First-principles data

According to HSE06 on r²SCAN+rVV10 geometries, 2H-stacked MoTe₂ (P63/mmc) in which tungsten substitutes for 4.17% of the molybdenum atoms (impurity density 5.4×10²⁰ cm⁻³) (bulk layered crystal, periodic array of neutral dopants, at the undoped r2SCAN+rVV10 lattice, no spin-orbit coupling) (remark: not checked against measurements) has an energy of the conduction valley at K relative to the band edge (undoped host) of 0.176 eV, a change on doping in the energy of the conduction valley at K relative to the band edge of -0.001 eV, a depth of the valence valley at K below the valence band edge (undoped host) of 0.052 eV and a change on doping in the depth of the valence valley at K below the valence band edge of -0.006 eV.